Calculated properties

Compound, Symmetry, Method, me* [m_0]
Sc2InN3, "P-3m1, #164", PW91, 0.53